Calculations on PbSnSe2 (R3m) with r²SCAN yield a wavenumber of the lowest-lying optical phonon at the Brillouin zone centre (negative if imaginary) of 39.72 1/cm.
Calculations on Ga2HfPt4Y (P-6m2) with GGA-PBEsol yield a N(E) within ~0.2 eV of E_F of 0.488 states/eV per atom, a modulus of rigidity (Hill average) of 57.27 GPa, an E_VRH of 154.1 GPa, a C11 of 258.1 GPa, a C12 of 156.7 GPa and a C13 of 107.6 GPa.